Calculated properties

Crystal	Case	Functional	Remark	Pristine-wall migration barrier for the same area of wall [eV]
Y in place of Zr at the 180° domain wall on (010) in polar orthorhombic (Pca21) ZrO2	with the tetragonal pattern kept and the polar layers in register, charge -1, defect at (0, 0, 0) of the non-polar parent's cell, one defect per 54 Å² of wall, wall moving with oxygen staying in its cation tetrahedron	HSE06 on r2SCAN+rVV10 geometries	not checked against measurements	0.041
O-site vacancy at the (100)-plane 180° domain wall in Pca2₁ orthorhombic HfO2	tetragonal motif maintained across the boundary, polar layers not offset, defect with charge 0 at (0.25, 0.25, 0.25) in the paraelectric parent cell, O site in 4-fold coordination, 51 Å² of boundary per defect, boundary motion via O ions shifting inside their own cation tetrahedra	PBEsol on r2SCAN+rVV10 geometries	not checked against measurements; depends on the cell's width	0.321
yttrium replacing hafnium paired with a vacancy of oxygen at the 180-degree domain wall on (010) in polar orthorhombic (Pca21) Hf0.5Zr0.5O2	Pbca-like wall with tetragonal mode reversed and polar layers in registry, layered cation order along c, q = +1, defect pair at (0, 0, 0) and (-0.25, -0.25, 0.25) in the nonpolar parent cell, 3-fold coordinated O site, one pair per 53 Å² of wall, wall motion with O passing through the cation plane	PBEsol on r2SCAN+rVV10 geometries	not checked against measurements	0.729
Y in place of Hf at the 180° domain wall on (110) in polar orthorhombic (Pca21) HfO2	with the tetragonal pattern reversed and the polar layers in register, charge -1, defect at (0, 0, 0) of the non-polar parent's cell, one defect per 73 Å² of wall, wall moving with oxygen crossing the cation plane	PBEsol on r2SCAN+rVV10 geometries	not checked against measurements; depends on the cell's width	0.276
La in place of Hf at the 180° domain wall on (100) in polar orthorhombic (Pca21) HfO2	with the tetragonal pattern kept and the polar layers in register, charge -1, defect at (0, 0, 0) of the non-polar parent's cell, one defect per 51 Å² of wall, wall moving with oxygen staying in its cation tetrahedron	r2SCAN+rVV10	not checked against measurements; depends on the cell's width	0.308
N dopant on the O site at the 180° (010) domain wall in orthorhombic Pca2_1 HfO2	with the tetragonal pattern kept and the polar layers in register, at -1% biaxial strain across the polar axis, charge -1, defect at (0.25, 0.75, 0.25) of the non-polar parent's cell, 3-fold O site, one defect per 53 Å² of wall, wall moving with oxygen staying in its cation tetrahedron	LDA on r2SCAN+rVV10 geometries	not checked against measurements	0.128
Al in place of Hf at the 180° domain wall on (010) in polar orthorhombic (Pca21) HfO2	with the tetragonal pattern reversed and the polar layers in register, which is locally Pbca, charge -1, defect at (0, 0, 0) of the non-polar parent's cell, one defect per 53 Å² of wall, wall moving with oxygen crossing the cation plane	HSE06 on r2SCAN+rVV10 geometries	not checked against measurements	0.930
Sr dopant on the Hf site at the 180° (100) domain wall in orthorhombic Pca2_1 HfO2	with the tetragonal pattern reversed and the polar layers in register, charge -2, defect at (0, 0, 0) of the non-polar parent's cell, one defect per 51 Å² of wall, wall moving with oxygen crossing the cation plane	PBEsol on r2SCAN+rVV10 geometries	not checked against measurements	0.103
Sc in place of Al paired with a vacancy of N at the 180° domain wall on (10-10) in wurtzite AlN	the zigzag inversion boundary IDB*, charge +1, defect at (0.333, 0.667, 0) and (0.333, 0.667, 0.5) of the non-polar parent's cell, one defect per 93 Å² of wall, wall moving held flat	PBEsol on r2SCAN+rVV10 geometries	not checked against measurements	2.868
O-site vacancy at the (110)-plane 180° domain wall in Pca2₁ orthorhombic Hf0.5Zr0.5O2	with the tetragonal pattern reversed and the polar layers in register, cations ordered in planes that alternate along c, charge +2, defect at (0.25, 0.25, 0.25) of the non-polar parent's cell, 4-fold O site, one defect per 74 Å² of wall, wall moving with oxygen crossing the cation plane	LDA on r2SCAN+rVV10 geometries	not checked against measurements; depends on the cell's width	0.257
H dopant on the O site at the 180° (010) domain wall in orthorhombic Pca2_1 HfO2	Pbca-type wall (tetragonal X_2⁻ mode changes sign, polar layers in register), net charge +1, defect at fractional position (0.25, 0.25, 0.25) of the nonpolar parent, O site with CN = 4, wall area 53 Å² per defect, wall migration by the shift-across path (O crosses the cation plane)	r2SCAN+rVV10	not checked against measurements	0.826
Na in place of Ba at the 180° domain wall on (100) in tetragonal BaTiO3	with a and b clamped to SrTiO3, charge -1, defect at (0, 0, 0) of the non-polar parent's cell, one defect per 65 Å² of wall, wall moving held flat	r2SCAN on r2SCAN+rVV10 geometries	not checked against measurements	0.312
La in place of Hf at the 180° domain wall on (010) in polar orthorhombic (Pca21) Hf0.5Zr0.5O2	with the tetragonal pattern kept and the polar layers in register, cations ordered in planes that alternate along c, charge -1, defect at (0, 0, 0) of the non-polar parent's cell, one defect per 53 Å² of wall, wall moving with oxygen staying in its cation tetrahedron	r2SCAN+rVV10	not checked against measurements	0.141
Sr in place of Al at the 180° domain wall on (11-20) in wurtzite AlN	the armchair inversion boundary, charge -1, one defect per 107 Å² of wall, wall moving held flat	r2SCAN+rVV10	not checked against measurements	2.042
Al replacing Zn at the 180° (11-20) DW in wurtzite-phase ZnO	armchair polarity-inversion boundary, defect charge +1, one per 116 Å² of interface, migration without kinks or bulging	LDA on r2SCAN+rVV10 geometries	not checked against measurements	1.039
Nb_Ti at the 180° domain wall parallel to (100) in the tetragonal phase of BaTiO3	film lattice parameters a and b pinned to SrTiO3, defect charge +1, on site (0.5, 0.5, 0.5) of the non-polar prototype cell, one defect in every 65 Å² of wall plane, wall held planar throughout its motion	HSE06 on r2SCAN+rVV10 geometries	not checked against measurements; may not be converged with the cell's length	0.413